Calculated properties

We ran a photodiode's simulation (drift-diffusion, with HSE06's gap and AMSET on r2SCAN's bands) on ZnCN₂ in R3̄m and found that its photodiode 3 dB bandwidth is 1.19 GHz, its bandwidth-efficiency product is 1.19 GHz, its photodiode saturation current density is 108.54 A/cm² and its QE at 193 nm is 100 %.
We ran r2SCAN on a (201)-oriented Al₂Pd₂La surface in P4/nmm and found that its γ_surf is 1.32 J/m².
When CrIr3 in P-6m2 is calculated with r2SCAN, the bulk elastic modulus is 288 GPa.
When LaAg10Zn2 in Fmmm is calculated with r2SCAN, the phonon-limited resistivity at room temperature along the most conductive direction (r2SCAN, with any spin-orbit correction) is 15.54 μΩ-cm.
We ran Boltzmann equation in PET-MAD, on a structure that the potential relaxed and DFT didn't on MgGeAs₂ in I4̄2d (temperature: 300) and found that its Tr(κ_L)/3 at room temperature (BTE, ML interatomic potential) is 16.58 W/mK, its lattice thermal conductivity along the most conductive direction at room temperature from the Boltzmann transport equation with a machine-learned potential is 17.07 W/mK, its κ_L along the lowest-κ direction at room temperature (MLIP, BTE) is 16.34 W/mK, its ratio of maximum to minimum directional lattice thermal conductivity at room temperature from the Boltzmann transport equation with a machine learning interatomic potential is 1.04, its average lattice thermal conductivity without isotope scattering at room temperature from the Boltzmann transport equation with a machine-learned interatomic potential is 16.97 W/mK and its MLIP-BTE average phonon linewidth normalized by frequency at room temperature is 0.60 %.
We ran r2SCAN on Cr3N2 in R-3c and found that its volumetric mass density is 6.21 g/cm^3, its energy above the convex hull of competing phases is 233 meV/atom, its cohesion energy is 4.46 eV/atom and its DOS at the Fermi level is 0.36 per eV per atom.
We ran r2SCAN+rVV10 on Ge₂TeSe in Pm and found that its hyperbolic bandwidth is 0.00 eV, its CIELAB chroma is 3, its perceptual lightness L* is 84, its colour coordinate a* is -2, its b* value is 2 and its solar absorptance of a flat surface is 40 %.
We ran PBEsol on Y₂BC₂ in I4/mmm and found that its 300 K nanowire resistivity for a square cross section 8 nm on a side is 21.2 μΩ-cm.
We ran r2SCAN on ScHfZr4Ge4 in P4/m and found that its ΔE_f is -0.87 eV/atom.
When the (113) surface of β-Ta2H in C222 is calculated with r2SCAN, the γ_surf is 2.54 J/m².
When MgAs₂O₄ in P4₂/mbc is calculated with r2SCAN, the shear modulus G is 31 GPa and the elastic modulus (E) is 81 GPa.
We ran HSE06 on Tl₂Li₂GeTe₄ in Ibam and found that its computed E_g (direct) is 1.29 eV and its computed E_g^SOC is 0.78 eV.
When Ga₃LaB₄O₁₂ in R32 (temperature: 300) is calculated with PET-MAD, anharmonic (SCPH), static frequency at 300 K, on a structure that the potential relaxed and DFT didn't, the static SCPH frequency of the lowest zone-center optical mode at room temperature using an MLIP is 24 cm^-1.
When Sb₂S₃ in R3̄m is calculated with rev-vdW-DF2, the total magnetic moment per atom is 0.00 μB per atom.
We ran HSE06 with spin-orbit coupling where it matters, averaged at 300 K, over all directions on Be₂MgP₂ in P3̄m1 and found that its direction-averaged hole mass from HSE06 is 0.67 m_0.
We ran r2SCAN on a (0001)-oriented Cu₂YP₂ surface in P3̄m1 and found that its electron work function is 5.28 eV.